DFT results

At the r²SCAN-D4/SMD//B3LYP-D4 with no outer waters and a literature proton hydration energy level, the aqueous equilibrium [TiO(OH)4]²⁻ + Cl⁻ + H⁺ ⇌ [TiO2Cl(OH)]²⁻ + 2 H2O (remark: not checked against measurements, and ωB97M-V/SMD's mean absolute error on binding constants is 8.1 log units) shows a log10(Keq) at T = 25 °C of 10.6. According to r²SCAN on r²SCAN+rVV10 geometries, a C atom (in CH3; bonded to 3 H, and to 3 Cu of the surface) of reacted (3-dimethylaminopropyl)dimethylindium (split into C6H15InN (on Cu) and CH3 (on Cu)) on adsorbate-free Cu (111) facet (adsorption density 1.14 nm⁻²) (remark: other products may be lower) has a ground-state partial charge on C from Bader analysis of -0.40 e, a Bader charge of C with the core hole (hole charge included) of -1.21 e and a change in adsorbate Bader electron population from the ground state to the core-hole state (overestimates electron transfer) of 0.68. At the optB88-vdW//rev-vdW-DF2 level, NH* dissociation to H* and N* on the Mo(111) surface (remark: the same calculation in rev-vdW-DF2 missed its lab check) shows an activation energy (Ea) relative to the adsorbed reactant state of 0.84 eV. According to r²SCAN on r²SCAN+rVV10 geometries, an N atom (in C6H17HfN2O2; bonded to 2 C and Hf; one of 2 alike) of the adsorbed product of the step O-Hf(NEtMe)3* + H2O2 → O-Hf(NEtMe)2(OOH)* + HNEtMe (earlier: Hf(NEtMe)4 binds at O-H and loses NEtMe as HNEtMe) on α-cristobalite SiO2(101) with 4.9 single silanols per nm² (coverage 0.61 per nm²) (remark: the product may have lower forms) has a ground-state partial charge on N from Bader analysis of -1.29 e, a Bader charge of N with the core hole (hole charge included) of -1.19 e, a change in adsorbate Bader electron population from the ground state to the core-hole state (overestimates electron transfer) of 0.12 and a range of initial-state N 1s core-level shifts among like atoms (max − min) of 0.22 eV. According to PBE0-D3(BJ)//ωB97X-D3(BJ), the electron-impact fragmentation of SiF2BrI gas into the cation SiF2I⁺ and the atomic anion Br⁻ (remark: not checked against measurements) has a minimum energy thermochemically required for the reaction at 0 K of 8.90 eV. At the DD-r²SCAN level, a vacancy of O next to interstitial H in Si2N2O [Cmc21] (in its lowest form at each charge) (remark: not checked against measurements) shows a defect relaxation volume in charge state -2 at EF = E_VBM of 1.4 Å^3 and a relaxation volume for q = -2, EF at the CBM of -18.9 Å^3. According to scalar-relativistic CCSD(T), a pair of neutral Si and As atoms in vacuum (b = 0 trajectory on the lowest electronic state found, as a function of relative translational energy) (remark: not checked against measurements) has a minimum interatomic separation R_min in a collision at 1000 eV of 0.4871 Å and a minimum interatomic separation R_min in a collision at 3000 eV of 0.3217 Å. According to r²SCAN+rVV10, the reaction Hf(MeCp)2Me(OMe) → C14H19HfO* + H* (by C-H scission; Hf(MeCp)2Me(OMe) = methoxo(methyl)bis(methylcyclopentadienyl)hafnium) at a full inhibitor layer of butanal (bound by butanal → C4H7O* + ½ H2; 3.8 per nm²) on bare (0001) face of ruthenium (supercell area of 1.57 nm²) (remark: not checked against measurements; a product has no bond to the surface, and might desorb; the inhibitors move aside, over an unknown barrier) has a reaction energy with the products still adsorbed, referenced to the separated reactants of 0.50 eV. According to r²SCAN on HSE06 geometries, interstitial Ga in zinc-blende GaP [F-43m] (charge +2, spin 1/2, about Td symmetry, nucleus: P with 4 Ga at 2.34 to 2.37 Å, 5.96 Å from the atom with the most spin, mean of 12 alike) (remark: the isotropic part lacks core polarization) has an isotropic ³¹P hyperfine coupling constant of 8.98 MHz and a dipolar ³¹P hyperfine coupling T (A∥ = A_iso + 2T) of 3.04 MHz. According to TASK on r²SCAN geometries, R3m-phase InGaZnO4 doped on the In site at Y/(Y + In) = 25 at.% (3.1×10²¹ Y atoms/cm³) (crystal with separate Ga and Zn layers, neutral dopants in a periodic supercell, undoped r2SCAN lattice parameters, without SOC) (remark: not checked against measurements) has a CB velocity ratio (doped/undoped, corrected for zone folding, at the EF expected for 1 e⁻ per dopant) of 1.01, a spectral weight of the unfolded conduction band at the level corresponding to one electron per dopant of 92 %, an Y-projected weight of the conduction band at the EF expected for one electron per dopant of 1.5 % and a conduction-band character from the original atom on the dopant site before substitution, at the one-electron-per-dopant Fermi level of 5.8 %. According to DD-PBE0 on HSE06 geometries, Al on Si's site next to interstitial O in beta-Si3N4 [P63/m] (charge +1, spin 1, about C1 symmetry) has a net unpaired spin on all aluminum atoms combined of -0.01 electrons, a net unpaired spin on all nitrogen atoms combined of 1.58 electrons, a net unpaired spin on all oxygen atoms combined of 0.41 electrons and a net unpaired spin on all silicon atoms combined of 0.01 electrons. At the r2SCAN meta-GGA level, P-for-Ni substitution at the Σ11 (113)[1-10] symmetric tilt grain boundary in cubic fluorite-type NiSi2 (most open Ni substitutional site, solute coverage 1/0.72 nm⁻²) (remark: not checked against measurements) shows a segregation energy relative to a substitutional site in bulk NiSi2 (negative = favorable segregation) of -0.97 eV. At the PBE0-D3(BJ) level, the gas-phase reaction ZnMe2 + H2O → ZnMe(OH) + CH4 shows a magnitude of the imaginary vibrational frequency at the first-order saddle point of 1348 cm^-1, a length of the O-H bond being cleaved at the first-order saddle point of 1.237 Å, a length of the Zn-C bond being cleaved at the first-order saddle point of 2.187 Å, an interatomic distance between carbon and hydrogen in the transition state, for the bond that forms of 1.416 Å and an interatomic distance between zinc and oxygen in the transition state, for the bond that forms of 2.000 Å. According to transition-state theory on HSE06-D3(BJ)//r²SCAN+rVV10, bis(ethylcyclopentadienyl)ruthenium adsorbed on a full inhibitor layer of ethanol (bound by EtOH + OH* → C2H5O* + H2O; 5.4 per nm²) on a-Al2O3 (7.2 OH/nm²) (supercell area of 1.11 nm²) (remark: not checked against measurements; one patch of a glass that a learned potential made; the slab has a lower form; with estimated vibrations) has an activation energy of non-dissociative desorption at 250 °C (Arrhenius) of 0.63 eV, a decadic logarithm of the molecular desorption rate constant in s⁻¹ at 150 °C of 10.7 and a decadic logarithm of the molecular desorption rate constant in s⁻¹ at 250 °C of 12.2. According to one-shot HSE06 on r²SCAN+rVV10 orbitals and geometries, a freestanding (001)-oriented tetragonal Hf0.5Zr0.5O2 (P42/nmc) thin film with a thickness of 6 cation layers (indexed on a 3.6 × 3.6 × 5.2 Å cell, Hf and Zr in alternate planes, at +1.5% biaxial strain, bare, held to its symmetry) (remark: not checked against measurements; keeps its phase only while its symmetry is held) has a surface energy σ (mean of both faces, relative to the equally strained crystal) of 1.30 J/m2 and an energy with respect to strain-free monoclinic bulk (P21/c) of 515.0 meV per cation. According to r2SCAN meta-GGA, Pd2B [Pnnm] (r2SCAN structure, axes c < a < b) has a ρ₀λ product along a (constant mean free path approximation) of 12.9 ×10⁻¹⁶ Ω m², a ρ₀λ product along b (constant mean free path approximation) of 7.73 ×10⁻¹⁶ Ω m², a ρλ along the c axis at constant λ of 22.5 ×10⁻¹⁶ Ω m² and a resistivity-mean free path product ρλ in the constant-λ approximation (from the orientationally averaged conductivity) of 11.9 ×10⁻¹⁶ Ω m².